* Al (Fm3̄m), interstitial N paired with Co substituting for Al, 108-site supercell, 4.30 Å apart, sharing 1 host neighbour, N beside 4 Al: DFT-r2SCAN shortest nitrogen-aluminum distance 1.86 angstrom